DFT results

Formula & Case & Functional & Remark & Result \\
\hline
interstitial O in amorphous In-Ga oxide (In:Ga = 1:5) & charge -2, as an oxide ion, with O bonded to Ga at 1.83 Å, Ga at 1.88 Å, In at 2.10 Å & DFT-r2SCAN & a learned potential made the glass & wavenumber of the highest harmonic normal mode of the defect in a frozen host 716 cm-1; QTAIM charge of that O atom -1.29 e \\
chlorine interstitial (Cl_i) in amorphous Ga-Zn oxide with Ga:Zn = 1:1 & charge -1, as a chloride ion, with Cl bonded to Zn at 2.39 Å, Zn at 2.41 Å & DFT-r2SCAN & a learned potential made the glass & wavenumber of the highest harmonic normal mode of the defect in a frozen host 255 cm-1; QTAIM charge of that Cl atom -0.70 e \\